| Compound | Symmetry | Case | Functional | Remark | A_iso(⁴⁷Ti) [MHz] |
|---|---|---|---|---|---|
| monoclinic ZrO2 | P21/c | N on O's site next to Ti on Zr's site, charge +2, spin 1/2, on the O site with 3 Zr at a mean 2.09 Å, about C1 symmetry, nucleus: Ti with 6 O at 1.92 to 2.28 Å and 1 N at 2.02 Å, part of the defect, 2.02 Å from the atom with the most spin | DD-PBE0 on HSE06 geometries | transition-metal guests' couplings missed their lab check; much of the isotropic part may be the PAW potential's error; the orbital term is left out, and may be large | 1.13 |